{"compound": "isolated iodine adatom on an unsupported 2H-WS2 monolayer", "method": "r2SCAN+rVV10", "remark": "not checked against measurements", "E_f(q = 0), referenced to bulk I [eV]": 0.91}